First-principles data

- polar Pca2₁ HfO2 containing Y on 6.25% of cation sites together with compensating O-site vacancies on 1.56% of O sites, -1% biaxial strain relative to the polar phase's (111) plane, lowest-energy orientation for this phase, one Hf30Y2O63 SQS cell: r²SCAN (remark: not checked against measurements) minimum pseudocubic lattice parameter 5.040 Å, intermediate pseudocubic lattice parameter 5.070 Å, longest pseudocubic axis 5.234 Å